PBEsol gives tetragonal CaCuO<sub>2</sub> (P4/mmm) a Debye temperature from elastic constants of 562.1 K. PBE predicts that CaSrTi2O6 (Pmm2) has a Debye temperature from elastic constants of 528.6 K.